Simulation summary

compound, space group, case, method, remark, result, expt.
RbCsO, F4̄3m, -, PBEsol, -, excess enthalpy over a mechanical mixture of Fm3̄m Rb₂O and Fm3̄m Cs₂O 5.927 meV per atom, -
wolfram (W), Im3̄m, "(110) facet, 11.2 Å thin film", PW91, -, calculated energy gap 0.00 eV, "bulk W (Im-3m): band gap = 0 eV (a metal, no gap)"
elemental tantalum (Ta), Im3̄m, "neutral Ta interstitial, supercell size: 32 atoms", r2SCAN, -, "near-Fermi-level density of states (DOS, window half-width ≈ 0.4 eV) 0.998 states/eV per atom", -
ordered BeCd₀.₅Zn₀.₅Te₂, Cm, -, PET-OMat-S (machine-learned potential), -, volume 27.4 Å³/atom, -
ordered GeTe₀.₆₂₅Se₀.₃₇₅, -, ultrathin sheet, revPBE, -, ionization potential (IP) 4.21 eV, -
In3Ga3As5Sb, Pm, -, LDA, doubtful: it includes the strain energy of another functional's geometry, formation enthalpy -0.18 eV per atom, -
ordered TiSn₀.₅Ge₀.₅O₄, Immm, -, PBEsol, -, average bond length from Ge to its 6 closest atoms 1.922 Å, -
ordered Ba₀.₂Sr₀.₈O, Immm, -, rigid-ion Morse (force field), without LO-TO splitting, ω_max(Γ) 458 cm^-1, -